crystal	space group	system	theory	result
LuScTi2O7	C2/c	-	r²SCAN	hole effective mass (harmonic mean over directions) 1.439 m₀; relative energy E_rel (reference: C2 ordering) 4.237 meV atom⁻¹
Zn2GeSiN4	Pc	-1.5% uniaxial strain along [001]	GGA-PBE	hole effective mass (harmonic mean over directions) 1.091 m₀; strain energy 1.992 meV atom⁻¹; applied uniaxial stress (σ > 0 for tension) -3.696 GPa